HSE06 run on ThCs2Br6 (Fm-3m, cubic) finished: computed band gap = 5.48 eV
r2SCAN+SOC run on Sc2In3 (P4/m), (100) surface, 10.6 Å film finished: density of states within about 0.2 eV of the Fermi level = 0.807 states/eV per atom
r2SCAN run on keithconnite (Pd20Te7), cobalt replacing palladium (site 1 of 4), 1 in 20 finished: density of states within about 0.4 eV of the Fermi level = 0.430 states/eV per atom, spin polarisation near the Fermi level = -3.10 %, net spin moment of the cell = 2.033 μB, largest spin moment on one atom = 1.965 μB
BEEF-vdW run on Ruddlesden-Popper barium orthostannate (I4/mmm, tetragonal), germanium replacing oxygen (next to 1 Sn), 1 in 20 finished: net spin moment of the cell = 2 μB, largest spin moment on one atom = 0.668 μB
r2SCAN run on GdFeC2 (Amm2), (010) surface, 13.5 Å film finished: surface energy = 2.16 J/m2
HSE06 run on Al3Cu2NiY3 (P31m, trigonal), neutral copper on the yttrium site, 27-atom cell, from the pure elements (remark: doubtful: it includes the strain energy of another functional's geometry) finished: defect formation energy = 2.20 eV
HSE06 run on GaNb2N (P6_3/mmc, hexagonal), neutral niobium on the gallium site, 32-atom cell finished: density of states within about 0.4 eV of the Fermi level = 0.393 states/eV per atom
TASK run on WNbSi2P2 (P4mm) finished: density of states within about 0.4 eV of the Fermi level = 0.264 states/eV per atom